[HISS] Ca2Cu3Ga (10-10) surface (#194), 4.6 Å film: work function = 2.67 eV
[MS0] NbPtGe (#187), neutral Pt antisite on the Ge site, 36-atom cell: density of states within about 0.4 eV of the Fermi level = 0.604 states/eV per atom
[DFT-LDA] HfTa5W6 (001) surface (#71), 20.5 Å film: work function = 4.73 eV
[r²SCAN] ScInMn2O6 (#146), Ge replacing In, 1 in 4: net spin moment of the cell = 33 μB, largest spin moment on one atom = 4.175 μB
[HSEsol] LiSeAsS (010) surface (#8), 7.9 Å film: electron affinity = 4.50 eV
[GGA-PBEsol] La2GaAl5 (#38): formation energy = -0.48 eV/atom
[r²SCAN] Sc4RhPd2Ga (R-3m), Cu substituting for Pd, 1 in 8: lattice constant a = 4.645 Å, lattice constant c = 22.80 Å, mean distance from the doped site to its 14 nearest neighbours = 3.024 Å, change in volume per atom = -0.353 %
[r2SCAN+D3(BJ)] ScBiSb2S3Te3 (Pm): mean electron effective mass = 0.46 m_e
[r²SCAN] La3ZnN (11-20) surface (#167), 10.6 Å film: work function = 2.18 eV
[r²SCAN] NaBa3SbO6 (R-3c), neutral Na vacancy, 44-atom cell, from the pure elements: formation energy = 4.15 eV
[r2SCAN+rVV10] Al5Si (10-10) surface (#189), 4.2 Å film (remark: doubtful: it includes the strain energy of another functional's geometry): surface energy = 1.19 J/m2
[GGA-PBEsol] AlZrTaO6 (P42nm), neutral Ta vacancy, 36-atom cell (remark: doubtful: the moment doesn't fit the electron count, so bands are partly filled on this k-mesh): net spin moment of the cell = 4.866 μB, largest spin moment on one atom = 0.905 μB
[r2SCAN+rVV10] Mn3ReO6 (P21/c), (010) surface, 10.5 Å film (remark: not the ground state; doubtful): ionization energy = 5.09 eV
[SOGGA] NpAl4 (Imma), (100) surface, 8.8 Å film (remark: not the ground state; doubtful: the run may have ended in a false, metastable or unconverged electronic or spin state): net magnetic moment = 0.44 μB/atom
[DFT-LDA] RbH2SeI (#51), S replacing I, 1 in 8: net spin moment of the cell = 1 μB, largest spin moment on one atom = 0.323 μB
[HSE] 211 MAX phase Ta2AlC, Cr replacing Al, 1 in 8: substitution energy = 1.46 eV
[optPBE-vdW] Ti2GeSi3 (110) surface (#25), 4.5 Å film: work function = 4.10 eV
[OFR2] Co2AuS4 (#141), Cu replacing Au, 1 in 4 (remark: doubtful: it includes the strain energy of another functional's geometry): substitution energy = -0.77 eV
[PET-MAD-S 1.6 (machine-learned potential)] In3Te4 (#166), Cl replacing Te (3-fold site), 1 in 16 (remark: doubtful: it includes the strain energy of another functional's geometry): substitution energy = -1.09 eV
[r2SCAN+D3(BJ)-ATM] Rb3Li2I5 (#71): calculated band gap = 4.30 eV
[DFT-LDA] zinc-blende cadmium telluride (#216), Si replacing Te, 25% Si: calculated widest gap near the Fermi level = 0.573 eV, calculated gap between filled and empty levels = 0.000 eV; vs experimental value: undoped CdTe (F-43m): band gap = 1.45 eV (298 K)
[r²SCAN] CaZn2GaAl (#119), Cd replacing Zn, 1 in 10: lattice constant a = 4.102 Å, lattice constant c = 11.37 Å, mean distance from the doped site to its 5 nearest neighbours = 2.689 Å, change in volume per atom = 1.901 %
[r2SCAN+rVV10] InSbS2 (#8): shear modulus (Hill average) = 14.49 GPa, Young's modulus (Hill average) = 37.39 GPa, Poisson's ratio (Hill average) = 0.290
[r²SCAN] MgVO3 (#63), Sb replacing Mg, 25% Sb: mean distance from the doped site to its 5 nearest neighbours = 2.327 Å, change in volume per atom = -0.845 %
[GGA-PBEsol] AgCuNiSn (Ama2): bulk modulus = 133 GPa
[DFT-LDA] MoCr (110) surface (#221), 6.3 Å film: calculated band gap = 0.00 eV
[r2SCAN+D3(BJ)] ZrV2SnSe8 (#5), 2D slab, 2 layers: net magnetic moment = 0.17 μB/atom
[SOGGA11-X] Cd2Zn3HgS3Se3 (#8): onset of strong absorption (10 per μm) = 4.127 eV, reflectance at 589 nm = 15.11 %, refractive index at 589 nm = 2.272, extinction coefficient at 589 nm = 0.000, refractive index at 193 nm = 2.643, extinction coefficient at 193 nm = 0.908
[BLYP] SrPbSe2 (#123): hole mass (harmonic mean over directions) = 0.163 m_e
[HSE] CaPtPdIn (#216), Hf replacing Ca, 1 in 8: density of states within about 0.4 eV of the Fermi level = 0.385 states/eV per atom
[RS-DDH] Rb2Cu2STe (#38): calculated widest gap near the Fermi level = 3.223 eV, calculated gap between filled and empty levels = 3.223 eV
[PET-MAD-S 1.6 (machine-learned potential)] Pt12Pd3Ga (P4/mmm), neutral Pt vacancy (site 3 of 5), 32-atom cell, from the pure elements: formation energy = 1.29 eV